Simulation summary

Compound & Symmetry & Case & Functional & Remark & Result \\
\hline
TiSi₂O₆ & C2/c & (001) surface, 10.1 Å thick layer & GGA-PBE & - & mean distance to the nearest neighbour 1.655 Å; distance between the film's outermost nuclei 10.28 Å; shortest distance between two atoms 1.561 Å \\
WSiC₂ & P3m1 & In_W defect (site 2 of 2), dopant: In, 12.5% & r2SCAN meta-GGA & - & lattice constant a 3.114 Å; lattice constant c 11.16 Å; mean distance from the doped site to its 4 nearest neighbours 2.175 Å; change in volume per atom 1.708 % \\
RhCo2 & Immm & (001) surface, 3.8 Å film & GGA-PBE & - & net magnetic moment 1.53 μB per atom \\
tantalum niobium nitride (TaNbN₂) & Pmm2 & - & GGA-PBE & - & bulk modulus 327 GPa \\
GeSiN2O & Cc & - & GGA-PBE & - & volume 13.2 Å³ per atom \\
scandium indium nitride (ScInN₂) & Pmmn & - & SevenNet-0 (machine-learned potential) & - & volume 12.2 Å³ per atom \\
indium aluminum gallium antimonide (In₂AlGaSb₄) & I4̄ & - & HSE06 hybrid DFT & doubtful: it includes the strain energy of another functional's geometry & energy of mixing from InGaSb2 and InAlSb2 in the I-42d structure 0.691 meV/atom \\
hafnium molybdenum oxide (HfMoO₅) & Pm & - & CHGNet 0.3.0 (machine-learned potential) & - & volume 14.2 Å³ per atom \\
ReSTe & R3m & nanosheet, 3-layer slab & DFT-LDA & doubtful & work function 4.85 eV \\
BePbAsP & R3m & - & r2SCAN meta-GGA & - & density of states within about 0.4 eV of the Fermi level 0.084 states/eV per atom \\
palladium nickel silicide (PdNiSi₂) & Pmn2₁ & (010) surface, 10.7 Å thick layer & GGA-PBE & - & surface energy 1.64 J/m² \\
monoclinic Li₂MnO₃ & - & Mn_Li× defect (site 2 of 3), vs. pure elements, 36 atoms/cell & r2SCAN meta-GGA & doubtful: it includes the strain energy of another functional's geometry & formation energy 1.87 eV \\
tungsten molybdenum nitride (WMoN₂) & P3m1 & Cᵢ× defect, supercell of 36 atoms & GGA-PBEsol & - & density of states within about 0.4 eV of the Fermi level 0.496 states/eV per atom \\
GeBi2Se2Te2 & R-3m & - & GGA-PBEsol & without LO-TO splitting & highest zone-center phonon frequency 162 cm⁻¹ \\
B₂CTe & R3m & - & PET-OMat-S (machine-learned potential) & doubtful: it includes the strain energy of another functional's geometry & formation energy 0.74 eV per atom \\
cobalt nickel silicide (Co₃NiSi₈) & Pm3̄m & - & SCAN & - & density of states within about 0.4 eV of the Fermi level 0.234 states/eV per atom \\